intermetallic NiCu15 in P-6m2, no. 187 by r2SCAN+rVV10 -> density of electronic states g(E) within roughly 0.4 eV on either side of the Fermi level 0.350 states/eV per atom
barium lanthanum ruthenium oxide Ba2LaRuO6 in R-3, no. 148, neutral barium vacancy, 30-atom cell by PBEsol+DMFT (remark: not the ground state) -> maximum dynamically screened moment of a d shell in the paramagnetic state 2.318 μ_B, instantaneous d-shell moment (maximum over sites) 2.651 μ_B
intermetallic Fe3Co in I4/mmm, no. 139 by SCAN+rVV10 -> density of electronic states g(E) within roughly 0.4 eV on either side of the Fermi level 0.511 states/eV per atom, spin polarization near the Fermi level -42.04 %, maximum spin magnetic moment on a single atom 2.767 μ_B
ordered GaTe0.75S0.25 in P-3m1, no. 164, zinc-on-gallium substitution (site 2 of 4), 1 in 24 by HSE06+D3(BJ) (remark: doubtful: it includes the strain energy of another functional's geometry) -> substitution energy E_sub 0.86 eV
Sr2Pd3P3 in Immm, Ba substituting for Sr (next to 6 P and 8 Pd), 1 in 8 by r2SCAN+D3(BJ) -> density of electronic states g(E) within roughly 0.4 eV on either side of the Fermi level 0.346 states/eV per atom
Sn3Ge3Si2 in Pm, Tl substituting for Sn (next to 2 Ge, 1 Si and 1 Sn), 1 in 12 by BLYP (remark: doubtful: it includes the strain energy of another functional's geometry) -> substitution energy E_sub 0.94 eV
Ba2SrB2O6 in C2/m, no. 12, neutral barium vacancy, 33-atom cell by r²SCAN -> average nearest-neighbor outward relaxation at the defect site 0.242 angstrom, maximum host-atom displacement 0.754 angstrom
ZrTiO4 in P-421m by PBEsol -> atomic volume 11.5 Å³/atom
sodium indium selenide NaInSe2 in R-3m, no. 166, silicon-on-indium substitution, 1 in 7 by PBEsol -> calculated largest E_g near the Fermi energy 0.806 eV, calculated gap between the highest occupied and lowest unoccupied levels 0.000 eV
Ac2SiBr2, neutral Br vacancy in a sheet, 35-atom cell by HISS (remark: doubtful) -> total magnetization of the cell 1 μ_B
chalcopyrite-type ZnSiP2, palladium-on-zinc substitution, 1 in 8 by r²SCAN -> cell length a 5.366 angstrom, lattice parameter c 10.50 angstrom, average of the 4 shortest interatomic distances from the doping site 2.352 angstrom, relative change in mean atomic volume -0.164 %
monoclinic ZrO2, rhodium-on-zirconium substitution, 1 in 8 by r²SCAN -> total magnetization of the cell 0.998 μ_B, maximum spin magnetic moment on a single atom 0.636 μ_B
scandium zinc oxide Sc3ZnO in P63/m, no. 176 by r²SCAN -> cell length a 6.134 angstrom, lattice parameter c 5.134 angstrom
calcium yttrium selenide CaY2Se4 in Imma, no. 74, (110) surface plane, 11.6 Å film by HSE06 -> conduction band minimum below the vacuum level 3.32 eV
ordered Ba0.5Sr0.25Ca0.25 (110) in P4mm, no. 99, 13.5 Å film by PBEsol -> density of electronic states g(E) within roughly 0.2 eV on either side of the Fermi level 1.447 states/eV per atom
intermetallic Sc3URe8 in P3m1, no. 156 by MACE-MPA-0 (machine-learned potential) -> E_form -0.21 eV atom⁻¹
intermetallic ZrRuIn in Cmcm, no. 63 by PBEsol -> density of electronic states g(E) within roughly 0.2 eV on either side of the Fermi level 0.708 states/eV per atom, G_Hill 57.96 GPa, Hill-averaged Young's modulus 150.4 GPa, VRH Poisson's ratio 0.298, polycrystalline longitudinal elastic wave velocity v_l 4.689 km s⁻¹, shear sound speed (polycrystalline) 2.517 km s⁻¹
Mn2AlO6 in P-31m, (10-10) surface, 8.1 Å film by PBEsol -> surface energy per unit area 1.93 J m⁻²
intermetallic MoAl5 in C2/c, no. 15, tin-on-molybdenum substitution, 1 in 6 by HSE06 -> density of electronic states g(E) within roughly 0.4 eV on either side of the Fermi level 0.296 states/eV per atom
Nb4GaC2P (11-20) in P-6m2, no. 187, 6.4 Å film by HSE06 (remark: doubtful: it includes the strain energy of another functional's geometry) -> surface energy per unit area 2.67 J m⁻²
In5GaP4Sb2 in Cm by HSE06 (remark: doubtful: it includes the strain energy of another functional's geometry) -> energy of mixing ΔE_mix (reference states: Ga3P2Sb and In3P2Sb, both in space group Cm) 6.783 meV per atom
ordered CdS0.4Se0.2Te0.4 in Cm, no. 8 by r²SCAN -> calculated largest E_g near the Fermi energy 0.904 eV, calculated gap between the highest occupied and lowest unoccupied levels 0.904 eV
ordered BiAl0.5Ga0.5O3 in Pcc2, no. 27 by r²SCAN -> theoretical density 7.422 g/cc, mean distance to the closest neighbouring atom 1.880 angstrom, cell length a 5.104 angstrom, unit cell dimension b 5.392 angstrom, lattice parameter c 9.930 angstrom, average bond length from Ga to its 4 closest atoms 1.859 angstrom
intermetallic CaY3Bi4 in P2/c, no. 13 by HSE06 -> calculated bandgap energy 0.00 eV